Simulation summary

## Sr₂PtO₄ [Pbam]
r²SCAN results
crystallographic density D_x: 7.22 g cm⁻³
formation energy with respect to competing phases: 59 meV atom⁻¹
E_coh per atom: 5.01 eV/atom

## CdIn₂Zr₂S₈ [C222₁]
r2SCAN+rVV10 results
crystallographic density D_x: 4.24 g cm⁻³
E_coh per atom: 4.54 eV/atom

## RhPt3Si2 [P-4m2]
r²SCAN results
crystallographic density D_x: 13.68 g cm⁻³
E_coh per atom: 6.15 eV/atom
DOS at the Fermi level: 0.141 per eV per atom

## Nb5B6 [Cmmm]
r²SCAN results
crystallographic density D_x: 7.39 g cm⁻³
formation energy with respect to competing phases: -1 meV atom⁻¹
E_coh per atom: 7.12 eV/atom
DOS at the Fermi level: 0.27 per eV per atom